Simulation summary

Compound; Case; Method; Remark; Result
a regular Si atom (as a self-trapping site) near the interface of SiO2 on the polar faces of 4H-SiC; 5.3 Å into the amorphous SiO2 from interface 2, the C face, (000-1), of 4H-SiC against SiO2, at a site bonded to 4 O, Fermi level at the VBM of 4H-SiC; r²SCAN; "one site in one model; not checked against measurements"; ΔEf for charge 0 relative to the neutral site as built 0.00 eV
a regular Ge-Ge bond near the interface of nitrided GeO2 on Ge(001); 1.1 Å into the Ge from interface 2, at a site bonded to 3 Ge + 1 N, Fermi level at the VBM of Ge; HSE; "one site in one model; not checked against measurements"; "ΔEf for charge +2 relative to the neutral site as built 1.16 eV; ΔEf for charge 0 relative to the neutral site as built 0.00 eV"